Simulation summary

Zr4Ir2Co (R-3m, rhombohedral), +2% biaxial strain in the (0001) plane | TM | total magnetic moment per atom: 0.17 μ_B/atom
TaVSSe3 (P3m1, trigonal), on the lattice of TaSnSSe3 | LDA | total magnetic moment per atom: 0.18 μ_B/atom
CrMoSi2C4 (P3m1, trigonal) | PBEsol | total magnetic moment per atom: 0.14 μ_B/atom
Fe4Pt3Ni (Pmmm, orthorhombic) | GAM | total magnetic moment per atom: 1.80 μ_B/atom
Fe2Pd3Ni3 (Pmmm, orthorhombic) | vdW-DF | total magnetic moment per atom: 1.14 μ_B/atom
Cr4ZrSe8 (P-3m1, trigonal), on the lattice of Cr4TiSe8 | HSE06 | total magnetic moment per atom: 0.90 μ_B/atom
Ni9ZnSn2 (P4/mmm, tetragonal) | MS1 | total magnetic moment per atom: 0.21 μ_B/atom
Rb3RhO4 (I4/mmm, tetragonal), -1% uniaxial strain along [100] | PBEsol | total magnetic moment per atom: 0.25 μ_B/atom